CdGe3I8 (R-3m)
functional: LDA
reciprocal of the direction-averaged inverse hole effective mass: 1.097 m0
Voigt–Reuss–Hill shear modulus: 9.81 GPa
Hill-averaged Young's modulus: 25.13 GPa
elastic modulus C11: 43.30 GPa
elastic modulus C12: 14.09 GPa
elastic modulus C13: 9.76 GPa